DFT results

Task: estimate the rev-vdW-DF2 result for BI3* dissociation to BI2* + I* at the (321) surface of molybdenum (remark: the saddle is mainly another motion than the bond's breaking; a reactant or product has no intact minimum; further bonds break past the saddle).
Answer: length of the breaking B-I bond in the transition state 2.46 Å, imaginary frequency of the transition state (magnitude, rigid slab) 156 cm-1, net Bader charge of the adsorbate at the transition state -0.75 e and ZPE correction to E_a,fwd 0.00 eV